{"formula": "aqueous cleavage of the Hf-N bond of Hf(NH2)3-NHHf(NH2)3 (a cluster model of a nitrogen-rich nitride of Hf) by OH⁻", "case": "microsolvated by 3 additional H2O, c(etchant) = 1 mol/L, bond hydrolysis", "xc": "PBE0-D3(BJ)/SMD//B3LYP-D4", "remark": "this method missed its lab check; includes the metal's uptake of water; the metal may hold too few waters; forms with a further bridge, which can be much lower, were left out", "G_rel of the reactant complex (RC) at 25 °C, with the infinitely separated reactants set to zero [kJ mol⁻¹]": -306.1, "ΔG‡ (Hf–N cleavage, 25 °C, vs. separated reactants) [kJ mol⁻¹]": -258.0}
{"formula": "reaction in which H2SO5 oxidises the Ge–Ge bond of the germanium model fragment GeH(GeH3)2-GeH3 in an aqueous medium", "case": "3 more explicit waters, c(etchant) = 1 mol/L, etchant preassembled, oxidation in one step", "xc": "LC-ωPBE-D3(BJ)/SMD//B3LYP-D4", "remark": "this method missed its lab check", "G_rel of the reactant complex (RC) at 25 °C, with the infinitely separated reactants set to zero [kJ mol⁻¹]": 25.7, "Gibbs energy barrier ΔG‡ from separated reactants, Ge-Ge and O-O rupture with 2 Ge-O bonds formed, 25 °C [kJ mol⁻¹]": 165.1, "Gibbs free energy change from the separated reactants to the product complex at 25 °C [kJ mol⁻¹]": -356.6}
{"formula": "the aqueous cleavage of the Si-C bond of Si(OH)3-C6H5 (a cluster model of a low-k film, as made or after a plasma) by acid hydrolysis with H3O⁺", "case": "3 further explicit waters, etchant at 1 mol/L, direct path with no adduct", "xc": "PBE0-D3(BJ)/SMD//B3LYP-D4", "remark": "this method missed its lab check; probably too high, as the hydronium must stay beside the bond", "G_rel of the reactant complex (RC) at 25 °C, with the infinitely separated reactants set to zero [kJ mol⁻¹]": 16.5, "ΔG(TS1) vs. separated reactants (H transfer, 25 °C) [kJ mol⁻¹]": 117.9, "ΔG(INT) vs. separated reactants (bond intact, 25 °C) [kJ mol⁻¹]": 82.9, "Gibbs energy of the second transition state relative to the separated reactants (Si-O forms and Si-C breaks, 25 °C) [kJ/mol]": 107.3, "Gibbs free energy change from the separated reactants to the product complex at 25 °C [kJ mol⁻¹]": -57.0}
{"formula": "aqueous cleavage of the Si-H bond of Si-H on the dimer of a nine-atom cage cut from Si(100) and capped with H (a cluster model of silicon) by F⁻ with NH4⁺", "case": "3 additional explicit water molecules, 1 M preassociated etchant, associative pathway", "xc": "ωB97M-V/SMD//B3LYP-D4", "remark": "this method missed its lab check", "G_rel of the reactant complex (RC) at 25 °C, with the infinitely separated reactants set to zero [kJ mol⁻¹]": 28.0, "ΔG of TS1 for Si-F bond formation at 25 °C with respect to the separate reactants [kJ mol⁻¹]": 65.4, "Gibbs free energy change for forming the intermediate adduct from the separated reactants at 25 °C [kJ mol⁻¹]": 55.9, "Gibbs energy change from the separated reactants to transition state 2 (Si–H bond scission accompanied by hydrogen transfer) at 25 °C [kJ mol⁻¹]": 121.3, "Gibbs free energy change from the separated reactants to the product complex at 25 °C [kJ mol⁻¹]": -8.6}
{"formula": "hydrolysis of the Si–H bond of SiH(OH)2-H in water", "case": "associative pathway in pure water, 3 extra explicit H2O", "xc": "LC-ωPBE-D3(BJ)/SMD//B3LYP-D4", "remark": "this method missed its lab check", "G_rel of the reactant complex (RC) at 25 °C, with the infinitely separated reactants set to zero [kJ mol⁻¹]": 13.7, "Gibbs free energy change for forming the intermediate adduct from the separated reactants at 25 °C [kJ mol⁻¹]": 80.2, "Gibbs energy change from the separated reactants to transition state 2 (Si–H bond scission accompanied by hydrogen transfer) at 25 °C [kJ mol⁻¹]": 103.3, "Gibbs free energy change from the separated reactants to the product complex at 25 °C [kJ mol⁻¹]": -74.7}
{"formula": "aqueous-phase scission of the silicon–oxygen bond in Si(OH)2F-OSi(OH)3 (a molecular model for SiO2) by H3PO4", "case": "4 additional explicit H₂O, etchant at 1 mol L⁻¹, associative reaction path", "xc": "ωB97M-V/C-PCM//B3LYP-D4", "remark": "this method missed its lab check", "G_rel of the reactant complex (RC) at 25 °C, with the infinitely separated reactants set to zero [kJ mol⁻¹]": 20.7, "free energy of TS1 (Si–O formation with H transfer) relative to the isolated reactants at 25 °C [kJ mol⁻¹]": 28.5, "G_rel of the 1st intermediate (adduct, T = 25 °C, referenced to separated reactants) [kJ mol⁻¹]": 20.9, "Gibbs free energy of the second transition state (H transfer) relative to the separated reactants at 25 °C [kJ mol⁻¹]": 67.0, "Gibbs free energy of the second intermediate (adduct) relative to the separated reactants at 25 °C [kJ mol⁻¹]": 67.3, "ΔG‡ for Si-O bond cleavage via TS3 measured from the separated reactants at 25 °C [kJ mol⁻¹]": 67.4}
{"formula": "breaking of the Si-N bond by F⁻(aq) in silicon nitride modeled as the cluster Si(OH)3-NHSiH3", "case": "2 additional explicit H₂O, etchant at 1 mol L⁻¹, associative reaction path", "xc": "ωB97M-V/SMD//B3LYP-D4", "remark": "this method missed its lab check", "G_rel of the reactant complex (RC) at 25 °C, with the infinitely separated reactants set to zero [kJ mol⁻¹]": -0.4, "ΔG of TS1 for Si-F bond formation at 25 °C with respect to the separate reactants [kJ mol⁻¹]": 11.6, "G_rel of the 1st intermediate (adduct, T = 25 °C, referenced to separated reactants) [kJ mol⁻¹]": 9.8, "Gibbs free energy of the second transition state (H transfer) relative to the separated reactants at 25 °C [kJ mol⁻¹]": 50.2, "Gibbs free energy of the second intermediate (adduct) relative to the separated reactants at 25 °C [kJ mol⁻¹]": 48.9, "G(INT3, adduct) − G(separated reactants) at 25 °C [kJ mol⁻¹]": 33.6}
{"formula": "Si-N bond breaking by H2O (aqueous, Si3N4 cluster model Si(NH2)2(OH)-NHSiH3)", "case": "no added explicit waters, c(etchant) = 1 mol dm⁻³, via an associative pathway", "xc": "DLPNO-CCSD(T)/CBS//B3LYP-D4 plus ωB97M-V/SMD solvation", "remark": "this method missed its lab check", "G_rel of the reactant complex (RC) at 25 °C, with the infinitely separated reactants set to zero [kJ mol⁻¹]": 8.8, "free energy of TS1 (Si–O formation with H transfer) relative to the isolated reactants at 25 °C [kJ mol⁻¹]": 103.0, "Gibbs free energy change for forming the intermediate adduct from the separated reactants at 25 °C [kJ mol⁻¹]": -7.8, "Gibbs energy of the Si–N cleavage/H-transfer transition state TS2 at 25 °C relative to the reactants at infinite separation [kJ mol⁻¹]": 96.7, "Gibbs free energy change from the separated reactants to the product complex at 25 °C [kJ mol⁻¹]": -17.7}